## LaIrGe2Sn in I4mm
PET-OMat-S (machine-learned potential) results
formation energy: -0.6 eV/atom

## BaReF6 in R-3
PBEsol results
formation energy: -2.8 eV/atom

## HfTaAlC in P-6m2
MACE-MPA-0 (machine-learned potential) results
formation energy: -0.6 eV/atom

## Au2InSn intermetallic in R3m
r²SCAN+D3(BJ)-ATM results
formation energy: -0.1 eV/atom

## SrInSiH in P3m1
HSE06 results
formation energy: -0.3 eV/atom

## VWRhNi intermetallic in Pmmm
r²SCAN results
formation energy: -0.2 eV/atom

## ordered Ca0.75Sr0.25O in Cmmm
PBEsol results
remark: doubtful: two programs disagree under PBEsol
formation energy: -3.0 eV/atom

## ordered Sn2.5Ge0.5C2 in I-4m2
PBEsol results
formation energy: 0.7 eV/atom